First-principles data

1. GePt$_2$ in P6$_3$/mmc: LAK density of electronic states g(E) within roughly 0.2 eV on either side of the Fermi level 0.464 states/eV per atom
2. Sn4SiC3 in P3m1: PBEsol density of electronic states g(E) within roughly 0.2 eV on either side of the Fermi level 0.317 states/eV per atom
3. Ni4GeSi in P-6m2: WC density of electronic states g(E) within roughly 0.2 eV on either side of the Fermi level 0.586 states/eV per atom
4. Sn3Al in P4/mmm, on the lattice of In3Al: PBE density of electronic states g(E) within roughly 0.2 eV on either side of the Fermi level 0.561 states/eV per atom
5. MoGeSi in I4mm, +2.4% biaxial strain in the (001) plane: PBEsol (remark: doubtful: the average over energy may be far from the value at the Fermi level itself, and can even change the other way) density of electronic states g(E) within roughly 0.2 eV on either side of the Fermi level 0.111 states/eV per atom
6. MoN in P6$_3$/mmc, +1.6% [11-20] uniaxial strain: PBEsol density of electronic states g(E) within roughly 0.2 eV on either side of the Fermi level 0.387 states/eV per atom, strain energy per atom 3.977 meV per atom, axial stress under uniaxial loading (tensile positive) 8.235 GPa
7. NbWMoSi6 in Imm2, at 2 GPa: r2SCAN density of electronic states g(E) within roughly 0.2 eV on either side of the Fermi level 0.233 states/eV per atom
8. Al$_2$In in I4/mmm, pressurized to 4 GPa: PBEsol density of electronic states g(E) within roughly 0.2 eV on either side of the Fermi level 0.424 states/eV per atom
9. NaSnNbBiO6 in F-43m: revPBE density of electronic states g(E) within roughly 0.2 eV on either side of the Fermi level 0.176 states/eV per atom
10. Nb3Mo3AgAl in Pmm2, +2.4% uniaxial strain along [010], other dimensions held: PBEsol density of electronic states g(E) within roughly 0.2 eV on either side of the Fermi level 1.078 states/eV per atom, strain energy per atom 9.400 meV per atom, axial stress under uniaxial loading (tensile positive) 7.779 GPa
11. CuGe2SnO5 in P3m1: LDA density of electronic states g(E) within roughly 0.2 eV on either side of the Fermi level 0.261 states/eV per atom
12. Heusler MnCo2Sb in Fm-3m: WC (remark: doubtful) density of electronic states g(E) within roughly 0.2 eV on either side of the Fermi level 0.506 states/eV per atom, spin polarization around the Fermi energy -11.11 %
13. rock salt BiSe, pressurized to 1 GPa: PBEsol density of electronic states g(E) within roughly 0.2 eV on either side of the Fermi level 0.696 states/eV per atom, Fermi-surface average of v$_F$ 10.11 10⁵ m/s
14. O$_4$TaW in P-6m2, -1.5% isotropic strain within the (0001) plane: PBEsol density of electronic states g(E) within roughly 0.2 eV on either side of the Fermi level 0.490 states/eV per atom
15. B$_2$Co$_3$Zr in P6/mmm, with the lattice vectors of GdCo$_3$B$_2$: PBEsol density of electronic states g(E) within roughly 0.2 eV on either side of the Fermi level 0.562 states/eV per atom, largest on-site spin moment 0.000 Bohr magnetons
16. NbMoS4 in P-6m2, +3% biaxial strain in the (0001) plane: GFN1-xTB (tight binding) density of electronic states g(E) within roughly 0.2 eV on either side of the Fermi level 0.788 states/eV per atom, strain energy per atom 15.62 meV per atom, avg. in-plane stress (+ = tension) 4.531 GPa
17. PtTi in R-3m: WC density of electronic states g(E) within roughly 0.2 eV on either side of the Fermi level 1.342 states/eV per atom, Fermi-surface average of v$_F$ 3.319 10⁵ m/s
18. Heusler Co$_2$MnSi, +6.75% shear, axes [110] and [001]: PBE density of electronic states g(E) within roughly 0.2 eV on either side of the Fermi level 0.292 states/eV per atom, Fermi-surface average of v$_F$ 5.337 10⁵ m/s, spin polarization around the Fermi energy 98.86 %, largest on-site spin moment 2.828 Bohr magnetons; vs measured: unstrained Co2MnSi (Heusler, Fm-3m): ordered moment = 3.57 μB (for Mn)
19. RhRu$_2$ in Cmcm, -3% biaxial strain in (100), no Poisson relaxation: r2SCAN density of electronic states g(E) within roughly 0.2 eV on either side of the Fermi level 0.741 states/eV per atom, strain energy per atom 67.28 meV per atom, avg. in-plane stress (+ = tension) -28.16 GPa
20. Co$_2$Fe$_2$Mn in Fmmm, +0.75% isotropic strain within the (001) plane: PBEsol density of electronic states g(E) within roughly 0.2 eV on either side of the Fermi level 1.248 states/eV per atom, spin polarization around the Fermi energy 5.19 %, largest on-site spin moment 2.385 Bohr magnetons, avg. in-plane stress (+ = tension) 2.670 GPa
21. S$_3$W in Cmcm: LDA density of electronic states g(E) within roughly 0.2 eV on either side of the Fermi level 0.361 states/eV per atom
22. Pd3Bi2AlBr2 in I-4m2, on the lattice of Pd3Bi2AlI2: PBE+D3(BJ) density of electronic states g(E) within roughly 0.2 eV on either side of the Fermi level 0.347 states/eV per atom
23. fluorite-type PtSn$_2$ in Fm-3m, -1.6% isotropic strain within the (001) plane: r2SCAN density of electronic states g(E) within roughly 0.2 eV on either side of the Fermi level 0.298 states/eV per atom, Fermi-surface average of v$_F$ 9.569 10⁵ m/s
24. AuBiClSb in P3m1: PBE+D3(BJ) (remark: doubtful) density of electronic states g(E) within roughly 0.2 eV on either side of the Fermi level 0.342 states/eV per atom